Computed values

| Crystal | Symmetry | System | Method | Result |
|---|---|---|---|---|
| wurtzite ZnO | P6₃mc, No. 186 | - | DFT-PBEsol | softest optical mode frequency at q = 0 (negative if unstable) 94.85 1/cm |
| CoNiAl₂ | Pmm2, No. 25 | uniaxial strain ∥ [001]: +1%, transverse dimensions constant | DFT-PBE | average DOS within approximately ±0.2 eV of the Fermi level 0.635 states/eV per atom; mean magnitude of the group velocity on the Fermi surface 3.064 10⁵ m/s; strain energy 0.981 meV/atom; tension-positive uniaxial stress 2.597 GPa |
| ZrPtGe₂ | Pmn2₁, No. 31 | (010) biaxial strain, ε = +1.2% | DFT-PBEsol | unit-cell parameter a 4.123 Å; b 6.061 Å; unit-cell edge length c 5.609 Å; crystallographic density Dx 10.23 g/cc; average nearest-neighbor distance 2.596 Å; minimum first-shell coordination distance d_min of Zr 2.755 Å |
| In4ScAlN6 | P3m1 | - | DFT-PBEsol | electron band mass 0.12 m₀ |